Sr3MgPtO6 (R-3c, rhombohedral), holes
functional: HSE06 with spin–orbit coupling
remark: The holes are so heavy that they may hop rather than move in bands, which the calculation assumes
Seebeck coefficient at 600 K and a carrier concentration of 1e+18 cm⁻³: 781 uV/K
Seebeck coefficient at 600 K and a carrier concentration of 1e+19 cm⁻³: 583 uV/K
Seebeck coefficient at 600 K and a carrier concentration of 1e+20 cm⁻³: 384 uV/K
Seebeck coefficient at 600 K and a carrier concentration of 1e+21 cm⁻³: 181 uV/K